r2SCAN+rVV10 run on freestanding (101)-oriented ZrO2 thin film 8 cation layers thick, cut from the ferroelectric orthorhombic Pca2_1 phase, polar axis ∥ c, 1 (O → 2 F)/37 Å² on each face, +/− faces defined by as-cut P (remark: not checked against measurements; the film left that phase as it relaxed, and what it became depends on the search) finished: avg. cation Bader charge, cation layer no. 1 from positive polar face = 2.68 e, avg. cation Bader charge, cation layer no. 2 from positive polar face = 2.68 e, avg. cation Bader charge, cation layer no. 3 from positive polar face = 2.68 e, avg. cation Bader charge, cation layer no. 4 from positive polar face = 2.68 e, avg. cation Bader charge, cation layer no. 5 from positive polar face = 2.68 e, avg. cation Bader charge, cation layer no. 6 from positive polar face = 2.68 e
r2SCAN+rVV10 run on freestanding Hf0.5Zr0.5O2 membrane with (001) faces and 2 cation layers, derived from the tetragonal P42/nmc polymorph, indexed with a = 3.6 Å, b = 3.6 Å, c = 5.2 Å, alternating Hf/Zr layers, coverage of 2 H2O per 26 Å² surface cell on each side (remark: not checked against measurements; the film left that phase as it relaxed, and what it became depends on the search) finished: layer-averaged cation Bader charge (cation layer 1 from the surface, mean of top and bottom) = 2.70 e
r2SCAN+rVV10 run on freestanding (011)-oriented HfO2 thin film 8 cation layers thick, cut from the ferroelectric orthorhombic Pca2_1 phase, polar axis along c, 1 O replaced by NH on each surface per 37 Å² cell (remark: not checked against measurements; it may have no barrier to the lower form; only metastable) finished: avg. cation Bader charge, cation layer no. 1 from positive polar face = 2.54 e, avg. cation Bader charge, cation layer no. 2 from positive polar face = 2.64 e, avg. cation Bader charge, cation layer no. 3 from positive polar face = 2.65 e, avg. cation Bader charge, cation layer no. 4 from positive polar face = 2.65 e, avg. cation Bader charge, cation layer no. 5 from positive polar face = 2.65 e, avg. cation Bader charge, cation layer no. 6 from positive polar face = 2.64 e